Compound  Space group  Case  Method  Result
MoWFe2Pt4  P4/mmm, no. 123  1:1 superlattice  HSE06  near-Fermi-level density of states (DOS, window half-width ≈ 0.4 eV) 0.356 states/eV per atom; spin polarization near the Fermi level -14.19 %; largest on-site spin moment 3.451 μ_B
Ba2TaNbO6  P4/mmm, no. 123  1:1 superlattice  HSE03  near-Fermi-level density of states (DOS, window half-width ≈ 0.4 eV) 0.204 states/eV per atom